Simulation summary

At the rev-vdW-DF2 level, the conversion of adsorbed CH₂CCH₂ and adsorbed oxygen into adsorbed CH₂CCH and adsorbed OH on Ru(0001) (remark: not checked against measurements) shows a reaction energy (each species adsorbed separately) of 0.23 eV.
At the rev-vdW-DF2//r²SCAN+rVV10 level, the reaction F* + SiMe3* → SiMe3F (ligand's removal by a reducing agent's fragment; following SiMe3F → SiMe3* + F*; the grafted Si is bonded to three Mo of the surface) on bare Mo(110) (1.12 nm² cell) (remark: not checked against measurements) shows a reaction energy (to the separated products) of 1.13 eV, a reaction energy (to the adsorbed products, before desorption) of 0.60 eV and a desorption energy of the gaseous product of 0.53 eV.
At the optB88-vdW//r²SCAN+rVV10 level, the reaction CoCp(CO)2 → C7H4CoO2* + H* (by C-H scission; CoCp(CO)2 = dicarbonyl(cyclopentadienyl)cobalt) on clean W(110) (supercell area of 1.13 nm²) (remark: not checked against measurements) shows a reaction energy (from the separated reactants to the adsorbed products) of -4.25 eV.
According to HSE06-D3(BJ)//r²SCAN+rVV10, the etch step (*O)3Si(CH3) + HF(g) + HF(g) → (*O)2SiF(CH3) + *OH + HF(g) (HF breaking the Si-O back bond, with a second HF as the proton's relay) on amorphous SiO2 with 4.1 Si-CH3 per nm² (at the Si that starts bonded to O at 1.62, O at 1.64, O at 1.67 and C at 1.85 Å, whose 1.62 Å bond breaks, 1.45 nm² cell) (remark: not checked against measurements; may include the release of crowding strain; one patch of a glass that a learned potential made; one site of one small amorphous model) has a reaction energy (from the separated reactants to the separated products) of -0.08 eV and a reaction energy (from the separated reactants to the adsorbed products, before desorption) of -0.42 eV.
According to HSE06-D3(BJ)//r²SCAN+rVV10 with a ωB97M-V cluster correction, the reaction AsCl3(g) → AsCl2* + Cl* (dissociative adsorption) at the two atoms of one dimer (bare Si and bare Si) on Si(001)-(2×1) with all other surface sites capped by Cl (surface supercell of 2.36 nm²) (remark: not checked against measurements) has a reaction energy (from the separated reactants to the product) of -2.94 eV.
According to r²SCAN+rVV10//rev-vdW-DF2, the reaction cyclo[C(CF3)CHC(CF3)OSiO]* → SiOC(CF3)(CHC(CF3)(O))* on Ir(211) (remark: not checked against measurements) has a reaction energy (each species adsorbed separately) of -0.06 eV.